Computed values

| Compound | Symmetry | Case | Theory | Surface energy γ [J/m^2] |
|---|---|---|---|---|
| orthorhombic Rb₅TlSe₄ | Pmmn | (110)-oriented surface | r2SCAN+rVV10 | 0.26 |
| rhombohedral LiAsO₃ | R3c | (022̄1)-oriented surface | r2SCAN | 0.80 |
| hexagonal Ni₂Ga | P6₃/mmc | (112̄4)-oriented surface, spin polarisation off | r2SCAN | 1.92 |
| trigonal MgBe₂P₂ | P3̄m1 | (0001)-oriented surface | r2SCAN | 0.58 |